First-principles data

Within DFT (r2SCAN), EuYbPd2Pb4 (Amm2) is found to have a mean Bader charge (Eu) of 1.28 e, a mean Bader charge (Yb) of 1.36 e, a mean Bader charge (Pd) of -0.78 e and a mean Bader charge (Pb) of -0.27 e.

YPd5P (P4/mmm) was studied in DFT (r2SCAN), where its shear modulus equals 46.6 GPa, its Young's modulus equals 127 GPa, its Poisson ratio equals 0.36, its density equals 9.53 g/cm³, its hydrostatic bulk modulus equals 154 GPa and its universal anisotropy index equals 0.85.

RuC4O4 (Ibam) was studied in DFT (r2SCAN), where its r2SCAN gap without the coupling equals 2.45 eV.

Within DFT (r2SCAN), BaCa2AgF8 (P-1) is found to have a nearest neighbours (Ag–F) of 2.08 Å, a nearest neighbours (Ca–F) of 2.29 Å and a nearest neighbours (Ba–F) of 2.53 Å.